| Formula | Space group | System | Method | Lowest Γ-point phonon frequency excluding acoustic modes (imaginary reported as negative) [cm-1] |
|---|---|---|---|---|
| SrCa4O5 | C2/m | - | MACE-MPA-0 (machine-learned potential) | 127.8 |
| HfZrSe2Te2 | P2/m | - | rVV10 | 55.25 |
| Co2NiSn | P4/mmm | on the lattice of Pd2NiSn | SevenNet-l3i5 (machine-learned potential) | 17.24 |
| Au8Rh | I4/mmm | - | PET-OMat-S (machine-learned potential) | 63.66 |